Simulation summary

Q: What does RPBE//rev-vdW-DF2 give for H adatom on Mo(110) precovered with 15.2 O atoms per nm² (in-plane cell area 1.12 nm²) (remark: the same calculation in rev-vdW-DF2 missed its lab check on clean surfaces; the surface itself rearranges)?
A: The ΔE$_{f}$ (vs. H$_{2}$(g)) is 0.34 eV and the coverage-induced change in adsorption energy from the clean surface (positive if weaker) is 0.92 eV.

Q: What does rev-vdW-DF2 give for the PO/Ru(0001) adsorption system (remark: this method missed its lab check)?
A: The formation energy w.r.t. H$_{2}$O(g) + PH$_{3}$(g) + H$_{2}$(g) is -2.06 eV.